Calculated properties

Within r2SCAN, a N substitutional on C in Ge2C in #119 (dopant: N, 25%) is found to have a N(E) within ~0.4 eV of EF of 0.155 states/eV per atom.
Within HSE06, a Se substitutional on S (site 2 of 3) in a sheet of ordered WS1.5Te0.5 (dopant: Se, 16.7%) is found to have a distance between the outermost atomic planes of 3.472 Å, a mean distance between the dopant and its 3 nearest neighbours of 2.518 Å and a relative variation of the area per atom of 1.165 %.
Within HISS, the GdPt2In(10-10) surface in #194 (slab thickness = 7.9 Å) is found to have a net magnetization of 1.8 μB per atom.
Within rev-vdW-DF2, a neutral vanadium-on-Si antisite defect (10-fold site) in V2WSi6 in #21 (pure-element reservoirs, 36-atom supercell) (remark: doubtful: it includes the strain energy of another functional's geometry) is found to have an energy of formation of 1.1 eV.
CdInGaGeN4 in #82 was studied in HSEsol, where its V/N equals 13 A^3/atom.
Within r2SCAN, the YRhPO(100) surface in #129 (slab thickness = 5.9 Å) is found to have a surface energy per unit area of 1.4 J/m².
Within r2SCAN+SOC, a Pd substitutional on Pt in Ru2PtCuAl2 in #123 (sublattice concentration 1/4) is found to have an energy of substitution of 0.2 eV.
Fe substituting for Ge in ScGeNbO6 in P42nm (25% Fe) was studied in r2SCAN, where its total magnetization of the cell equals 4 Bohr magnetons and its largest local magnetic moment (spin contribution) equals 3.265 Bohr magnetons.